First-principles data

Compound; Case; Method; Remark; Result
β-Si3N4(0001) with 6.0 NH2 and 6.0 NH per nm²; "N atom (in a molecule with no bond to the surface; bonded to 2 C and Hf; accepting an H bond from N; one of 4 alike) of intact adsorbed Hf(NEtMe)4, coverage 0.67 per nm²"; HSE06 ΔSCF on r2SCAN+rVV10 geometries; not checked against measurements; ΔBE(N 1s) relative to N bonded to 2 C and 1 Hf in Hf(NEtMe)4(g) -0.67 eV
α-cristobalite SiO2 (101) with a trimethylsiloxy grafting density of 2.4 nm⁻² and a surface OH density of 2.4 nm⁻²; "N atom (in a molecule with no bond to the surface; bonded to 2 C and W; one of 2 alike) of intact adsorbed W(NtBu)2(NMe2)2, adsorbed at a surface density of 0.61 × 10¹⁴ per cm²"; HSE06 ΔSCF on r2SCAN+rVV10 geometries; "not checked against measurements; one of several forms of this termination"; ΔBE N 1s (ref. N bonded to 2 C and W in gaseous W(NtBu)2(NMe2)2) -0.89 eV